Q: What does r²SCAN ΔSCF on r²SCAN+rVV10 geometries give for a surface Hf atom (bonded to 4 O and 2 F, and to F of the adsorbate; 3.4 Å below the adsorbate-free surface's top heavy atom) beside intact adsorbed WF6 on amorphous HfO2 bearing 6.7 fluorine atoms per square nanometer (adsorbate coverage of 0.84 per nm²) (remark: its lab check passed, but had no case like this; one small patch, and a learned potential made the glass; the surface is metastable, as it has a lower form; a bond of the surface opens; less sure for a transition metal in a compound)?
A: The EB(Hf 4f7/2) − EB(substrate Hf 4f7/2) is 0.91 eV, the initial-state contribution to the Hf 4f7/2 core-level shift relative to the substrate peak is 0.70 eV and the final-state (screening) contribution to the Hf 4f7/2 binding energy shift from the substrate line is 0.21 eV.